DFT results

crystal  space group  system  method  remark  specific surface energy [J/m2]
(111)-oriented elpasolite K$_2$NaAlH$_6$ surface  -  -  r2SCAN+rVV10  -  0.57
tantalum nitride (Ta$_5$N$_6$)  #193  (10$\bar{1}$2) face  DFT (r2SCAN)  -  2.11
Nb4Ga2C  Fd-3m  (211) surface  DFT (r2SCAN)  -  2.30
SrThAsP  R3m  (21-34) surface  r2SCAN+rVV10  -  1.16
(116)-oriented Cs$_2$InSe$_2$I surface  #119  -  r2SCAN+rVV10  -  0.30
chromium aluminum germanide (CrAlGe)  #43  (110) face  DFT (r2SCAN)  -  1.21
rubidium lead fluoride (Rb$_2$PbF$_6$)  #164  (0001) face  DFT (r2SCAN)  -  0.19
ZnRuO4  P2/c  (010) surface  DFT (r2SCAN)  -  0.59
(10$\bar{1}$1)-oriented Nb$_4$CAs$_3$ surface  #194  -  DFT (r2SCAN)  -  2.15
lead tin oxide (PbSn$_2$O$_6$)  #60  (100) face  DFT (r2SCAN)  -  1.45
lithium platinum oxide (Li$_2$PtO$_3$)  #70  (103) face  DFT (r2SCAN)  -  1.39
LaFe3IrSb12  R-3  (02-21) surface, no spin  DFT (r2SCAN)  may be polar  0.96
PtSi2  Fm-3m  (111) surface  DFT (r2SCAN)  -  0.85
calcium mercury oxide (CaHgO$_2$)  #63  (110) face  DFT (r2SCAN)  -  0.74
(001)-oriented BaMg$_3$GeN$_4$ surface  #8  -  DFT (r2SCAN)  may be polar  1.18
(010)-oriented intermetallic NiCu$_4$Al$_5$ surface  #12  treated as non-magnetic  DFT (r2SCAN)  -  1.57